First-principles data

SrCaI4 [P2/m], sheet, 1 layer by HSE06+BSE → binding energy E$_{bind}$ of the lowest momentum-direct exciton 1.473 eV, lowest dipole-allowed exciton energy 3.710 eV
pseudobrookite-type Sc$_2$TiO$_5$ by HSE06+BSE → binding energy E$_{bind}$ of the lowest momentum-direct exciton 0.903 eV, lowest dipole-allowed exciton energy 4.104 eV, 589 nm refractive index with excitonic contributions included 2.189
SrGeF$_6$ [Immm] by HSE06+BSE → binding energy E$_{bind}$ of the lowest momentum-direct exciton 2.984 eV, lowest dipole-allowed exciton energy 6.648 eV, 589 nm refractive index with excitonic contributions included 1.377
MgCN$_2$ [I$\bar{4}$2d] by HSE06+BSE → binding energy E$_{bind}$ of the lowest momentum-direct exciton 1.410 eV, lowest dipole-allowed exciton energy 4.478 eV, 589 nm refractive index with excitonic contributions included 1.776
Mo2Se3Te [C2/m], sheet, 1 layer by HSE06+BSE → binding energy E$_{bind}$ of the lowest momentum-direct exciton 0.483 eV, lowest dipole-allowed exciton energy 1.440 eV
K$_3$ScH$_2$F$_4$ [C2/m] by G0W0+BSE → binding energy E$_{bind}$ of the lowest momentum-direct exciton 2.605 eV, lowest dipole-allowed exciton energy 5.279 eV, 589 nm refractive index with excitonic contributions included 1.512
BaMg2FeH8 [P-3m1], (10-10) surface, 3.9 Å film by HSE06+BSE → binding energy E$_{bind}$ of the lowest momentum-direct exciton 2.209 eV, lowest dipole-allowed exciton energy 3.114 eV
Cs2LiAgBr4 [P4mm] by HSE06+BSE → binding energy E$_{bind}$ of the lowest momentum-direct exciton 0.855 eV, lowest dipole-allowed exciton energy 3.316 eV, optical absorption threshold at 10 per micron 3.174 eV, reflectance at 589 nm 9.903 %, refractive index at 589 nm 1.918